Rh$_{2}$FeAl (Fm-3m, #225) was studied in r2SCAN, where its net moment equals 1.13 μB/atom. Ni2Ir (Immm) was studied in r2SCAN, where its net moment equals 0.81 μB/atom. La$_{3}$NiInS$_{7}$ (P6$_{3}$, #173) was studied in r2SCAN, where its net moment equals 0.00 μB/atom. Within r2SCAN, KBa$_{7}$Hf$_{8}$N$_{16}$ (P4mm, #99) is found to have a net moment of 0.00 μB/atom. GdI2 (P-3m1) was studied in r2SCAN+rVV10, where its net moment equals 0.00 μB/atom. Experiment gives GdI2 (P63/mmc) a saturation moment per atom of 2.44 μB (bulk). Within r2SCAN, Zr$_{6}$Ta$_{5}$C$_{10}$O$_{2}$ (P-3m1, #164) is found to have a net moment of 0.00 μB/atom. CdBe$_{4}$Te$_{5}$ (R3m, #160) was studied in r2SCAN+rVV10, where its net moment equals 0.00 μB/atom. Within r2SCAN, LiNiAl$_{2}$ (Fm-3m, #225) is found to have a net moment of 0.00 μB/atom.